Simulation summary

Mn$_{2}$NiO$_{6}$Ti (space group #148) by r2SCAN+U → formation energy from the elements -2.23 eV per atom
As$_{2}$Ca$_{2}$CuPt (space group #187) by HSE06 → formation energy from the elements -1.00 eV per atom
Na$_{11}$S$_{16}$Sb$_{3}$ (space group #1) by r2SCAN → formation energy from the elements -0.86 eV per atom
O$_{13}$Sr$_{5}$V$_{3}$ (space group #147) by r2SCAN+U → formation energy from the elements -3.00 eV per atom